DFT results

HSE06@PBE gives a (100)-oriented ordered In₀.₅Ga₀.₅P surface in Pmn2₁, #31 (d_slab = 4.0 Å) a CBM depth below vacuum of 3.4 eV.